First-principles data

| crystal | symmetry | system | theory | result |
|---|---|---|---|---|
| L10 PdZn | P4/mmm | (211) facet | DFT (r2SCAN) | surface formation energy 1.58 J/m2 |
| monoclinic Gd2MgGeO6 | P21/c | - | DFT (r2SCAN) | incompressibility 176 GPa |
| tetragonal LaRh2P2 | I4/mmm | - | DFT (r2SCAN) | ρ_calc 8.10 g/cm^3; E_compound − E_competing phases 76 meV atom⁻¹; cohesive energy (E_coh) 5.48 eV per atom; N(E_F) 0.61 per eV per atom |
| CaPd2Ga2 | P4/nmm | (112) surface | DFT (r2SCAN) | surface formation energy 1.01 J/m2 |
| Lu3AlO6 | R-3 | - | a fit to the RPA's screening (on r2SCAN's bands) | screening wavenumber 1.46 Å⁻¹ |
| trigonal Mg8Hf3BiN2 | P-3m1 | - | DFT-PBEsol | mean atomic volume 19.8 Å³/atom |
| orthorhombic NiSeO4 | Cmcm | start: HSE06 | DFT (HSE06) | E_g (HSE06 starting point for G₀W₀) 4.46 eV |
| rhombohedral Ni2SiTe | R3m | - | DFT (r2SCAN) | incompressibility 78 GPa |